DFT results

According to r2SCAN, Pd12P2H5 [Pmm2, no. 25] has a bulk modulus of 170 GPa.

At the r2SCAN+rVV10 level, In2CsSb2 [Immm, no. 71] shows a bulk modulus of 21 GPa.